compound, space group, case, theory, remark, result
clean (110) surface of tungsten, -, "O atom (bonded to O, and to W of the surface) of intact adsorbed O2, adsorbate coverage of 0.88 per nm²", RPBE ΔSCF on r2SCAN+rVV10 geometries, "its lab check passed, but had no case like this; at best metastable, as a reacted form is lower", O 1s core-level binding energy relative to E_F (calibrated against one experimental peak) 532.55 eV
clean (111) surface of iridium, -, "surface Ir atom (bonded to 9 Ir, and to N of the adsorbate; 0.1 Å above the adsorbate-free surface's top heavy atom; one of 2 alike) beside intact adsorbed Al(NMe2)3, adsorbate coverage of 0.98 per nm²", RPBE ΔSCF on r2SCAN+rVV10 geometries, "its lab check passed, but had no case like this", Ir 4f7/2 core-level binding energy relative to E_F (calibrated against one experimental peak) 60.67 eV; Ir 4f7/2 chemical shift referenced to the substrate's own Ir 4f7/2 line -0.14 eV
Ga-Zn-O in the amorphous phase (Ga:Zn at. ratio 5:1), -, "O atom (bonded to 3 Ga; 3.88 Å from the defect) at interstitial H (charge +1; as a hydroxyl; nearest metals Ga at 2.4 Å, Ga at 2.5 Å, Ga at 2.9 Å, Ga at 3.1 Å and Zn at 3.3 Å)", r2SCAN meta-GGA, "not checked against measurements; a learned potential made the glass; without the cell's charged background, about 0.2 eV higher per unit of positive charge; with the core hole its sign may differ", initial-state O 1s binding energy relative to the average for oxygen in the defect-free film -0.09 eV; initial-state O 1s core-level shift (CLS) from the same atom's binding energy in the pristine structure 0.02 eV
NiCl2 adsorbed on Al-terminated Ni2Al3(10-11), -, -, detailed balance with unit sticking on optB88-vdW//rev-vdW-DF2, the same calculation in rev-vdW-DF2 missed its lab check on binding energies, log10 k_des (s⁻¹) at 200 °C -41.6; log10 k_des (s⁻¹) at 300 °C -31.4; log10 k_des (s⁻¹) at 400 °C -24.3
Si dangling bond with three Si back-bonds in the near-interface region of Si(001) covered by HfO₂, -, "0.7 Å into the Si from interface 2, the lower (001) face of Si against HfO2, total charge 0, reaction: Si-H → bare Si + H on a nearby anion", HISS + transition-state theory with a kT/h prefactor, one path at one site in one model; the same calculation in HSE06 missed its lab check, log10 of the forward rate constant (s⁻¹) from the ZPE-corrected barrier at 125 °C -4.6; log10 of the forward rate constant (s⁻¹) from the ZPE-corrected barrier at 400 °C 2.8
"ZrO₂:(Sr,Mo) in the polar Pca2₁ phase, on 3.12% and 3.12% of cation sites respectively", -, "stress-free boundary conditions, one quasirandom Zr₃₀SrMoO₆₄ simulation cell, whole-cell polarization switching that swaps polar and spacer layers", r2SCAN+rVV10, not checked against measurements, "ferroelectric switching energy barrier 27.1 meV per formula unit; energy of the switched state relative to the initial state, with the dopant sites unchanged 0.9 meV per formula unit; half of the polarisation reversal 2P_s along the c-axis 52.0 μC/cm2"
gaseous MoF(NH2), -, name: amidofluoromolybdenum, binary-encounter-Bethe (BEB) theory on G0W0 levels//ωB97X-D3(BJ), not checked against measurements, maximum total electron ionization cross section σ_max 9.97 Å²; electron energy at which the ionization cross section peaks 80 eV
HfS₂, "P3̄m1, trigonal", "1T polytype, pulled in tension in the [101̄0] direction, other stresses relaxed", r2SCAN+rVV10, past the first instability in r2SCAN+rVV10, tensile stress (true) at 15% extension 15.8 GPa; tensile stress (true) at 17.5% extension 17.1 GPa; tensile stress (true) at 20% extension 17.8 GPa; tensile stress (true) at 22.5% extension 18.1 GPa; tensile stress (true) at 25% extension 18.0 GPa; tensile stress (true) at 27.5% extension 17.5 GPa
In2O3 (Ia-3) with B on 3.12% of the In sites (9.5×10²⁰ cm⁻³), -, "periodic array of neutral dopants, site beside 6 O, at the undoped r2SCAN lattice, site symmetry 1, no spin-orbit coupling", TASK on r2SCAN geometries, "the same calculation in HSE06 missed its lab check; another form is close in energy, and other methods may prefer it; other states lie between the host-like edges", theoretical ΔE_g on doping (host-like band edges) 0.012 eV
Si₂Cl₆ adsorbed on Si-terminated NbSi₂(101̄2) precovered with 7.8 Cl per nm², -, cell cross-section 1.53 nm^2, rev-vdW-DF2, this method missed its lab check on clean surfaces; the surface itself rearranges; the layer rearranges into a lower form than its reference, chemisorption or physisorption energy (negative if bound) -0.44 eV; adsorption energy difference from the bare surface (positive if weaker) 0.08 eV
Al(CH3)3 adsorbed on Al/Rh-terminated RhAl(110) precovered with 5.9 Cl per nm², -, 1.01 nm² cell, optB88-vdW//rev-vdW-DF2, "the same calculation in rev-vdW-DF2 missed its lab check on clean surfaces; the layer rearranges into a higher form than its reference, and a lower one may exist", chemisorption or physisorption energy (negative if bound) -0.85 eV; adsorption energy difference from the bare surface (positive if weaker) 0.57 eV
bixbyite In2O3, Ia-3, "Zr on In's site next to a vacancy of In, charge -1, spin 1/2, on the In site with 6 O at a mean 2.18 Å and the In site with 6 O at a mean 2.19 Å, about C1 symmetry, nucleus: O with 4 In at 2.16 to 2.22 Å, 2.66 Å from the atom with the most spin", r2SCAN on HSE06 geometries, this charge is never the stable one; in a test radical the isotropic part was over 25% off the all-electron value, isotropic ¹⁷O hyperfine constant A_iso -8.47 MHz; ¹⁷O anisotropic HFCC A_aniso (A∥ = A_iso + 2A_aniso) -13.1 MHz
amorphous In-Zn oxide (In:Zn = 2:1), -, "Zn atom (neighbours O at 1.94, 1.96, 2.00 and 2.03 Å; nearest metal Zn at 2.74 Å), defect-free, quenched sample 8", HSE06 ΔSCF on r2SCAN geometries, not checked against measurements; a learned potential made the glass, XPS chemical shift ΔE_b of the Zn 2p level relative to its mean in the defect-free film -0.50 eV
low quartz (SiO₂), -, "As substituting for Si neighboring Ga substituting for Si (As(Si)–Ga(Si)), charge +1, spin 1/2, about C1 symmetry, nucleus: Si with 4 O at 1.59 to 1.70 Å, 1.7 Å from the atom with the most spin", r2SCAN on HSE06 geometries, "HSE06, which gave the structure, may spread the hole too far", local spin population from Voronoi analysis -0.015 electrons
In-Zn-O in the amorphous phase (In:Zn at. ratio 1:2), -, "O atom (bonded to 1 In and 3 Zn; 3.17 Å from the defect) at an O vacancy holding one H (charge +1; as H on metal; the missing O was bonded to 2 In and 1 Zn; nearest metals Zn at 1.8 Å, In at 2.0 Å, In at 2.3 Å, In at 3.2 Å and Zn at 3.5 Å)", r2SCAN meta-GGA, "not checked against measurements; a learned potential made the glass; without the cell's charged background, about 0.2 eV higher per unit of positive charge; with the core hole its sign may differ", initial-state O 1s binding energy relative to the average for oxygen in the defect-free film -0.14 eV; initial-state O 1s core-level shift (CLS) from the same atom's binding energy in the pristine structure -0.01 eV
w-ZnO with 4.17% Al and 2.08% compensating vacancies on the cation sublattice, -, "fully relaxed, single Zn₄₅Al₂O₄₈ SQS, single domain", r2SCAN+rVV10, this method missed its lab check, "piezoelectric charge coefficient (d33) 13.0 pm/V; piezoelectric charge coefficient (d31) -6.3 pm/V; piezoelectric charge coefficient (d15) -14.3 pm/V; clamped-film piezoelectric coefficient d33,f along c 6.50 pm/V"
oxygen interstitial close to the amorphous HfO₂/amorphous InGa₃Zn₂O₈ interface, -, "interface 2, depth 3.4 Å into a-HfO₂, CN(Hf) = 2 and CN(O) = 1 for charge +2, CN(Hf) = 3 for charge -2", HISS, one site in one model; includes a wider rearrangement of the stack; not converged with the cell's size; the same calculation in HSE06 missed its lab check, effective Hubbard correlation energy U of the defect at charge +1 1.15 eV
AuAl₂, "Fm3̄m, cubic", "vacancy-assisted Pd migration, substituting for Al, as a complex with a vacant Al site", RPBE on r2SCAN geometries, not checked against measurements, solute–vacancy binding enthalpy at 0 K (positive when the pair is bound) 0.46 eV
transition state for conversion of GeCl₄ and CH₃C(O)OH into GeCl₃OC(CH₃)(O) and HCl by homogeneous vapor-phase protonolysis, -, singlet pathway, ωB97X-D3(BJ), -, imaginary frequency magnitude 539 1/cm; Σq_Hirshfeld (atoms of reactant 1) -0.14 e
"β-Si₃N₄(0001) (NH₂: 6.0 nm⁻², NH: 6.0 nm⁻²)", -, "band of the bend of CH bonded to two C (the 5th highest in wavenumber of 9 such; 2 modes per cell) at the reacting site after the step N-H* + SiPh(OMe)3 → N-SiPh(OMe)2* + MeOH, supercell cross-section 1.5 nm²", rev-vdW-DF2, such values missed their lab check in r2SCAN+rVV10; the product may have lower forms, harmonic freq. (intensity-weighted avg.) 964 1/cm
single sodium adatom on the clean (100) surface of germanium with a p(2×2) buckled-dimer reconstruction, -, -, rev-vdW-DF2, "the same calculation in r2SCAN+rVV10 missed its lab check on barriers; it lies within the top layers, so is no ordinary adatom", "activation energy for adatom hopping along the easiest direction 0.042 eV; surface migration energy by the hopping mechanism, second easiest direction 0.234 eV"
InP, -, "S substituting for P neighboring the In vacancy (S(P)–V(In)), q = 0, S = 1, approx. Cs point group", PBEsol on HSE06 geometries, the ground state is unsure, total indium spin population 0.13 electrons; total phosphorus spin population 1.86 electrons; total sulfur spin population 0.01 electrons
Rh, Fm-3m, "randomly placed Sn atoms on Rh sites, 5.8 per 100 lattice sites, atoms at rest, averaged over directions", PBEsol + Kubo-Greenwood, -, electrical resistivity in the T → 0 limit 21.1 μΩ-cm; concentration-normalised residual resistivity of the defects 3.7 μΩ cm per % of sites
gas-phase ligand exchange AlH(CH3)2 + Si(CH3)3(N(CH3)2) → Al(N(CH3)2)(CH3)2 + SiH(CH3)3, -, -, transition-state theory with Eckart tunneling on ωB97M-V//ωB97X-D3(BJ), "not checked against measurements; overstated, as the saddle lies below the reactants", common logarithm of the limiting high-pressure reaction probability per collision at 100 °C -6.6; common logarithm of the limiting high-pressure reaction probability per collision at 200 °C -6.8; common logarithm of the limiting high-pressure reaction probability per collision at 300 °C -6.8; common logarithm of the limiting high-pressure reaction probability per collision at 400 °C -6.9